Q: What does PBEsol give for a neutral Sn vacancy in Ti2Ni2Sn [P42/mnm] (40-atom cell)?
A: The electronic density of states near the Fermi level (within about 0.4 eV) is 0.724 states/eV per atom.

Task: estimate the r2SCAN+rVV10 result for a BaMnAs₂O₈(100) slab [No. 12] (slab thickness = 8.1 Å) (remark: not the ground state).
Answer: electron affinity χ 6.09 eV

Q: What does HSE06+D3(BJ) give for a 2D slab of Zr₂Sn₃S₅Se₅ [No. 8] (2 layers thick)?
A: The electron affinity χ is 5.80 eV.

Q: What does PBEsol give for a (0001)-cut slab of Ti₂VMo₂ intermetallic (roughly 14 angstroms thick, using the ordered phase's crystallographic axes)?
A: The electron work function is 3.60 eV.